First-principles data

Compound  Space group  System  Theory  Remark  Result  observed
ordered InTe<sub>0.5</sub>Se<sub>0.5</sub>  Cm  -  PBE+D3(BJ)  -  theoretical VBM–CBM gap 0.19 eV  -
Ag<sub>3</sub>Al(100) slab  Pmmn  6.9 Å slab  PET-OMat-S (machine-learned potential)  -  surface energy 0.79 J m-2  -
Mg<sub>2</sub>ZnO<sub>3</sub>(001) slab  Immm  4.5 Å slab  LDA  doubtful: it includes the strain energy of another functional's geometry  surface energy 2.50 J m-2  -
V<sub>2</sub>B<sub>3</sub>(001) slab  Cmcm  10.4 Å slab  PBE  -  average distance from each atom to its closest neighbor 1.929 Å; slab thickness d between the centres of the outermost atoms 8.969 Å; smallest interatomic separation 1.696 Å  -
CuS (copper(II) sulfide)  Cmcm  -  LDA  -  mean density of states in a window of roughly ±0.4 eV centred on E<sub>F</sub> 0.296 states/eV per atom  -
AlBN<sub>2</sub>  -  (11-20) thin film, thickness ≈ 7 Å, indexed as {110} in the underlying cubic cell  HSE03  -  electron affinity 2.47 eV  -
BaHfFe<sub>2</sub>Si<sub>2</sub>  P4mm  neutral Fe vacancy (V<sub>Fe</sub>), 24 atoms per supercell, pure elements as reference  PBE  -  E<sub>f</sub> 1.41 eV  -
SnGeSi4  P-1  -  PET-OMat-S (machine-learned potential)  -  longitudinal wave velocity of the polycrystalline aggregate 6.060 km/s; polycrystalline transverse sound velocity 3.595 km/s; Debye characteristic temperature from elastic data 416.4 K  -
CaFe2Si4O12  C2  F substituting for O (site 5 of 6), 1 in 24  r2SCAN  not the ground state  substitution energy E<sub>sub</sub> -0.22 eV  -
Ti4Si3Ge  Fmmm  -  SCAN  -  mean density of states in a window of roughly ±0.4 eV centred on E<sub>F</sub> 0.558 states/eV per atom  -
MgZnO2  P3m1  Ga substituting for Zn, 1 in 9  PBE  -  theoretical largest spacing between adjacent energy levels near the Fermi level 1.632 eV; theoretical HOMO-LUMO gap 0.000 eV  Mg0.5Zn0.5O (alloy): band gap 4.5 eV (film)
O'3-sodium nickel oxide  -  N atom occupying an O lattice site (N<sub>O</sub>), 5.56% N doping  PBEsol  -  unit cell dimension a 5.292 Å; unit cell dimension b 2.843 Å; c 5.516 Å; avg. dopant–NN distance (2 neighbors) 1.847 Å; per-atom volume change ΔV/V<sub>0</sub> -0.399 %  -
ordered Bi<sub>2</sub>S<sub>1.5</sub>Te<sub>1.5</sub>  Cm  -  optB86b-vdW  -  orientationally averaged effective hole mass (harmonic average) 0.313 mₑ  -
In<sub>5</sub>AlP<sub>4</sub>As<sub>2</sub>  P3m1  Te atom occupying an As lattice site (Te<sub>As</sub>) (next to 4 In), 1 of 8 replaced  r2SCAN  doubtful  substitution energy E<sub>sub</sub> 0.90 eV  -
ordered Zr<sub>0.5</sub>Ti<sub>0.5</sub>N  Cmmm  neutral Zr vacancy (V<sub>Zr</sub>) (site 1 of 2), simulation box of 32 atoms  PBEsol  -  mean density of states in a window of roughly ±0.4 eV centred on E<sub>F</sub> 0.358 states/eV per atom  -
PtCuAl<sub>3</sub>  P3m1  neutral antisite Al on the Cu sublattice (Al<sub>Cu</sub>), 30 atoms per supercell, pure elements as reference  MACE-MPA-0 (machine-learned potential)  -  E<sub>f</sub> 1.07 eV  -